Computed values

Na2CdS2 (space group No. 156), (10-11) surface plane by r2SCAN+rVV10 (remark: may be polar) => surface energy 0.4 J/m2
Na3Ca3AlSb4 (space group No. 186), (11-20) surface plane by r2SCAN+rVV10 => surface energy 0.6 J/m2
BaPd3Sn (space group Imma), (110) surface by r²SCAN => surface energy 1.0 J/m2
CuCd2AlS4 (space group Cm), (010) surface by r²SCAN => surface energy 0.4 J/m2
CdI2-type MnI2, (10-13) surface plane by r2SCAN+rVV10 => surface energy 0.2 J/m2
Bi2O2Te (space group No. 139), (001) surface plane by r²SCAN => surface energy 0.4 J/m2
CF-type CaAl2O4, (100) surface plane by r²SCAN => surface energy 1.4 J/m2
V2AlN (space group No. 194), (10-12) surface plane by r2SCAN+rVV10 => surface energy 2.3 J/m2
La32N31S (space group No. 221), (100) surface plane by r²SCAN => surface energy 0.6 J/m2
GaAl2P3 (space group No. 9), (33-1) surface plane by r2SCAN+rVV10 => surface energy 1.1 J/m2
Mg2InSbN4 (space group No. 31), (230) surface plane by r²SCAN => surface energy 1.4 J/m2
LiScTeSe (space group No. 156), (0001) surface plane by r2SCAN+rVV10 (remark: may be polar) => surface energy 0.5 J/m2
Nb3Mo3Al2 (space group R32), (11-20) surface by r²SCAN => surface energy 2.6 J/m2
NbNi3 (space group No. 59), (021) surface plane, spin-paired calculation by r2SCAN+rVV10 => surface energy 2.9 J/m2
Na3Ge3Mo2O12 (space group Ia-3d), (110) surface by r²SCAN => surface energy 0.5 J/m2
Ca23PdSn4O32 (space group No. 65), (001) surface plane by r²SCAN => surface energy 0.8 J/m2
TaNi5 (space group No. 12), (001) surface plane, spin-paired calculation by r2SCAN+rVV10 => surface energy 3.2 J/m2
Sr3In4O9 (space group No. 155), (01-12) surface plane by r²SCAN (remark: perhaps lowered by a distortion) => surface energy 0.9 J/m2
Sr8BiAl11O24Se2 (space group No. 81), (100) surface plane by r²SCAN => surface energy 1.1 J/m2
Sr4Cu2O7 (space group C2/m), (20-1) surface by r²SCAN => surface energy 0.7 J/m2
Na2TeO3 (space group No. 14), (100) surface plane by r²SCAN => surface energy 0.2 J/m2
TaSe7F48 (space group No. 148), (11-20) surface plane by r2SCAN+rVV10 (remark: perhaps lowered by a distortion) => surface energy 0.1 J/m2
Th5PSe4 (space group I4/mmm), (110) surface by r²SCAN => surface energy 0.7 J/m2
BiGa3Se2 (space group No. 139), (211) surface plane by RPBE (remark: perhaps lowered by a distortion) => surface energy 0.1 J/m2
Mn5FeCo6 (space group Cmmm), (150) surface by r²SCAN => surface energy 2.3 J/m2
Y12Bi3NbO28 (space group No. 12), (40-1) surface plane by r²SCAN => surface energy 1.0 J/m2
Cd3TeS2 (space group No. 36), (310) surface plane by r²SCAN => surface energy 0.3 J/m2
CdBeS2 (space group Pna21), (210) surface by r2SCAN+rVV10 => surface energy 0.6 J/m2
LiCuIn4 (space group No. 97), (332) surface plane by r²SCAN => surface energy 0.5 J/m2
CdZn2O3 (space group No. 9), (33-1) surface plane by r²SCAN => surface energy 1.1 J/m2
NbS3-HP (space group P21/m), (10-1) surface by rev-vdW-DF2 => surface energy 0.2 J/m2
MnPd2 (space group No. 62), (012) surface plane by r²SCAN => surface energy 1.7 J/m2